Calculated properties

HSE06 gives a substitutional molybdenum impurity at the zinc site in magnesium zinc selenide (MgZn$_7$Se$_8$) (space group F-43m, #216) (ordered-alloy cell, site 4b, Se coordination number 4, mean interatomic distance to these Se atoms 2.47 Å) an emission width at 300 K (hole capture at charge 0) of 0.31 eV. DD-RSH-CAM gives a substitutional niobium impurity at the indium site in indium aluminum phosphide (InAl$_3$P$_4$) (space group P-43m, #215) (ordered alloy) an emission width at 300 K (electron capture at charge +1) of 0.24 eV. HSE06 predicts that interstitial Ar in GaAl7N8 (space group Cm) (an ordered alloy) (remark: the carriers may be the host's own; a lower state may be missing; a charge may not be stable; this method missed its lab check on levels) has an emission width at 300 K (electron capture at charge +1) of 0.76 eV. DD-RSH-CAM predicts that interstitial Ta in Al2SbAs (space group P-4m2) (an ordered alloy) (remark: a lower state may be missing; this method missed its lab check on levels) has an emission width at 300 K (hole capture at charge +1) of 0.22 eV. DD-RSH-CAM gives a substitutional boron impurity at the sulfur site in Zn$_4$SeS$_3$ (space group P-43m, #215) (ordered alloy) an emission width at 300 K (electron capture at charge 0) of 0.41 eV. DD-RSH-CAM gives a substitutional niobium impurity at the aluminum site in gallium aluminum phosphide (Ga$_3$AlP$_4$) (space group P-43m, #215) (ordered alloy) an emission width at 300 K (electron capture at charge +1) of 0.22 eV. HSE06 gives a ruthenium interstitial in zircon-type ZrSiO$_4$ (remark: a lower state may be missing; a charge may not be stable; this method missed its lab check on levels) an emission width at 300 K (hole capture at charge +1) of 0.83 eV. DD-RSH-CAM predicts that Pt on Mo's site in 2H-MoTe2 (space group P63/mmc) has an emission width at 300 K (hole capture at charge -1) of 0.22 eV. HSE06 gives a substitutional niobium impurity at the aluminum site in indium aluminum phosphide (InAlP$_2$) (space group P-4m2, #115) an emission width at 300 K (electron capture at charge +1) of 0.23 eV. HSE06 predicts that Ba on Mg's site in MgZnO2 (space group Pmc21) (an ordered alloy) has an emission width at 300 K (electron capture at charge +1) of 0.55 eV. DD-RSH-CAM gives a substitutional cobalt impurity at the aluminum site in Al$_7$BN$_8$ (space group Cm, #8) (ordered-alloy cell, site 4b, N coordination number 4, mean interatomic distance to these N atoms 1.90 Å) (remark: this method missed its lab check on levels) an emission width at 300 K (electron capture at charge 0) of 0.65 eV. HSE06 gives Au on Sc's site in cubic Sc2O3 (space group Ia-3) (on the 24d site with 6 O neighbours at a mean 2.12 Å) (remark: a charge may not be stable) an emission width at 300 K (hole capture at charge -1) of 0.74 eV. HSE06 predicts that a substitutional chromium impurity at the gallium site in gallium aluminum phosphide (GaAl$_3$P$_4$) (space group P-43m, #215) (ordered alloy) (remark: this method missed its lab check on levels) has an emission width at 300 K (hole capture at charge -1) of 0.27 eV. HSE06 predicts that a substitutional carbon impurity at the selenium site in magnesium zinc selenide (MgZn$_3$Se$_4$) (space group P-43m, #215) (ordered alloy) has an emission width at 300 K (hole capture at charge -2) of 0.40 eV. DD-RSH-CAM gives Ag on Zr's site in HfZrO4 (space group Cmmm) an emission width at 300 K (electron capture at charge -2) of 0.71 eV. DD-RSH-CAM predicts that a substitutional germanium impurity at the aluminum site in Al$_4$Sb$_3$As (space group P-43m, #215) (ordered alloy) (remark: a lower state may be missing; a charge may not be stable; this method missed its lab check on levels) has an emission width at 300 K (hole capture at charge 0) of 0.22 eV. HSE06 gives a substitutional tin impurity at the antimony site in Al$_8$SbAs$_7$ (space group F-43m, #216) (ordered alloy) (remark: a lower state may be missing; not checked against measurements) an emission width at 300 K (electron capture at charge 0) of 0.32 eV.